DFT results

Task: estimate the r²SCAN+SOC result for Al₄PdSi(110) (#141) (10.5 Å thick layer).
Answer: E_vac − E_F 4.45 eV

Q: What does r²SCAN+SOC give for the (100) surface of BaGa3Al (I4mm) (6.8 Å film)?
A: The E_vac − E_F is 3.63 eV.